{"formula": "Cl5La2", "sg": "P21/m", "xc": "r2SCAN+rVV10", "remark": "without LO-TO splitting", "highest phonon wavenumber at q = 0 (without LO–TO splitting) [1/cm]": 245}
{"formula": "Ca2MgP2", "sg": "Cmc21", "xc": "r2SCAN meta-GGA", "remark": "without LO-TO splitting", "highest phonon wavenumber at q = 0 (without LO–TO splitting) [1/cm]": 362}